Calculated properties

With DFT (r2SCAN), we obtain for a neutral oxygen-site vacancy (v(O)) (site 2 of 2) in MgO6V2Zr (R3) (calculated in a cell of 40 atoms) a total magnetic moment per cell of 16 Bohr magnetons and a maximum spin magnetic moment on a single atom of 1.743 Bohr magnetons.

Calculations on lead at the antimony position (Pb(Sb)) in LaSbTeY (R3m) (substituted fraction x = 1/7) with hybrid DFT (HSE06) (remark: doubtful: it includes the strain energy of another functional's geometry) yield a substitution energy E_sub of 1.25 eV.

With DFT (r2SCAN), we obtain for BaBiFMg(100) surface (P4/nmm) (slab thickness = 11.6 Å) an IP of 3.38 eV.

Calculations on gold at the nickel position (Au(Ni)) (site 1 of 4) in Ge3Ni4SiTi4 (Pm) (substituted fraction x = 1/8) with hybrid DFT (HSE06) yield a mean density of states in a window of roughly ±0.4 eV centred on E_F of 0.373 states/eV per atom.

Calculations on N2OZr2(100) surface (I4/mmm) (slab thickness = 10.0 Å) with HISS yield a calculated minimum direct band gap of 4.189 eV.

With DFT (r2SCAN), we obtain for SSc2Si(11-20) surface (R-3m) (slab thickness = 9.2 Å) a work function φ of 4.06 eV.

With DFT (r2SCAN), we obtain for neutral antisite gold on the nickel sublattice (Au(Ni)) (next to 2 Au, 4 Ni and 6 Zn) in AuNi6Zn5 (P2/m) (calculated in a cell of 24 atoms) an average displacement of first-nearest-neighbor atoms away from the defect site of 0.060 angstrom and a maximum change in position of a host atom of 0.111 angstrom.

Calculations on mercury at the copper position (Hg(Cu)) (site 1 of 2) in AlCu2InS3Se (P1) (substituted fraction x = 1/8) with hybrid DFT (HSE06) yield a calculated maximum gap around the Fermi energy of 1.321 eV and a calculated energy of the lowest unoccupied state relative to the highest occupied state of 0.000 eV.

With r2SCAN+rVV10, we obtain for Al4NiPtRu2(11-20) surface (R-3m) (slab thickness = 10.5 Å) (remark: doubtful) a mean density of states in a window of roughly ±0.2 eV centred on E_F of 0.352 states/eV per atom.

With DFT (PBEsol), we obtain for Hf3Ta2NbC6 (P-1) a mean density of states in a window of roughly ±0.4 eV centred on E_F of 0.274 states/eV per atom.

Calculations on Ca2Nb2O7 (C2/m) with DFT (r2SCAN) (remark: doubtful) yield a reciprocal of the direction-averaged inverse hole effective mass of 1.921 m_e.

With rVV10, we obtain for GeO (Imm2) a formation energy per atom of -1.24 eV per atom. As measured, GeO (phase not stated) has a formation enthalpy of -261.9 kJ/mol (298 K).

Calculations on Mg8O23SeSi8 (Pm) with MS-B86bl yield a calculated energy of the lowest unoccupied state relative to the highest occupied state of 4.431 eV.

Calculations on a (100) film of Co2NiW (approximately 9 Å in thickness, {110}-oriented in the parent tetragonal frame, iron in place of the outermost cobalt) with hybrid DFT (HSE06) (remark: doubtful) yield a work function φ of 4.56 eV.

Calculations on a neutral Fe vacancy (site 2 of 5) in Fe7Pt3Ni2 (P2/m) (24-atom cell) with HISS (remark: doubtful: the cells may be in different spin or electronic states, so their differences needn't come from the stated change) yield a mean density of states in a window of roughly ±0.4 eV centred on E_F of 0.269 states/eV per atom, a DOS spin polarization near E_F of -42.10 %, a total magnetic moment per cell of 46.82 Bohr magnetons and a maximum spin magnetic moment on a single atom of 3.493 Bohr magnetons.

Calculations on a neutral hafnium-site vacancy (V(Hf)) in AgAuHfZr (P4mm) (calculated in a cell of 32 atoms) with DFT (r2SCAN) yield a mean density of states in a window of roughly ±0.4 eV centred on E_F of 0.562 states/eV per atom.

Calculations on iron at the vanadium position (Fe(V)) in MoO5V (P4/n) (substituted fraction x = 1/4) with hybrid DFT (HSE06) yield a calculated energy of the lowest unoccupied state relative to the highest occupied state of 1.645 eV, a total magnetic moment per cell of 7 Bohr magnetons and a maximum spin magnetic moment on a single atom of 3.877 Bohr magnetons.

With DFT (PBEsol), we obtain for a neutral platinum-site vacancy (V(Pt)) (12-fold site) in CoNi3Pt4Si4 (Pm) (calculated in a cell of 24 atoms) a mean density of states in a window of roughly ±0.4 eV centred on E_F of 0.321 states/eV per atom.

With DFT (PBEsol), we obtain for Au substituting for Ir (site 3 of 3) in RuIr3 (C2/m) (1 in 24) a substitution energy E_sub of 1.29 eV.

With vdW-DF-cx, we obtain for the (100) surface of BaMg2Si2 (I4/mmm) (13.8 Å film) a work function φ of 2.59 eV.

Calculations on a neutral gallium-site vacancy (V(Ga)) (5-fold site) in Ca2Cu4Ga3Zn (P-4m2) (calculated in a cell of 30 atoms) with DFT (PBEsol) yield a mean density of states in a window of roughly ±0.4 eV centred on E_F of 0.477 states/eV per atom.

Calculations on a neutral Mn vacancy in Mg3MnN3 (Cmcm) (28-atom cell) with DFT (PBEsol) yield a total magnetic moment per cell of 1 Bohr magnetons and a maximum spin magnetic moment on a single atom of 0.769 Bohr magnetons.

With MACE-MPA-0 (machine-learned potential), we obtain for the (101) surface of LaNi4Zn2 (I4/mmm) (11.7 Å film) a surface formation energy of 1.36 J m⁻².

Calculations on sulfur at the bromine position (S(Br)) (site 3 of 3) in Br3ClH2Sc2 (P3m1) (substituted fraction x = 1/12) with HSE06+D3(BJ) (remark: doubtful) yield a total magnetic moment per cell of 1 Bohr magnetons and a maximum spin magnetic moment on a single atom of 0.350 Bohr magnetons.

Calculations on cadmium at the indium position (Cd(In)) (site 1 of 4) in AsGa4In4P7 (Cm) (substituted fraction x = 1/12) with hybrid DFT (HSE06) yield a substitution energy E_sub of 1.36 eV.

Calculations on hydrogen at the oxygen position (H(O)) (site 1 of 4) in Ba2O4Ti (P21/c) (substituted fraction x = 1/16) with PBEsol+SOC yield a total magnetic moment per cell of 1 Bohr magnetons, a maximum spin magnetic moment on a single atom of 0.494 Bohr magnetons and a maximum absolute m_orb over all atomic sites of 0.006 Bohr magnetons.

Calculations on silver at the iron position (Ag(Fe)) (site 2 of 6) in CoFe9MnPt (P4mm) (substituted fraction x = 1/18) with DFT (r2SCAN) yield an a-axis length of 4.110 angstrom, a cell length c of 8.935 angstrom, a ⟨d_NN⟩ (dopant site, 8-fold coordination) of 2.579 angstrom and a relative change in mean atomic volume of 2.781 %.

Calculations on AlAu4 (P213) with hybrid DFT (HSE06) yield a mean density of states in a window of roughly ±0.4 eV centred on E_F of 0.223 states/eV per atom.

Calculations on arsenic at the sulfur position (As(S)) in SSe4TeZr3 (P3m1) (substituted fraction x = 1/4) with vdW-DF2 (remark: doubtful: it includes the strain energy of another functional's geometry) yield a substitution energy E_sub of 2.21 eV.

Calculations on Cd3Se3SnTe (Fmm2) with hybrid DFT (HSE06) yield a calculated VBM–CBM gap of 0.00 eV.

Calculations on Bi5SbSe3Te6 (Cm) with PET-OMAD-S+D3(BJ) (machine-learned potential) yield a softest optical mode frequency at q = 0 (negative if unstable) of 28.86 cm⁻¹.

With DFT (r2SCAN), we obtain for a neutral Rh-on-Cu antisite in Rh4CuZn3 (I4/mmm) (32-atom cell) an average displacement of first-nearest-neighbor atoms away from the defect site of 0.044 angstrom and a maximum change in position of a host atom of 0.080 angstrom.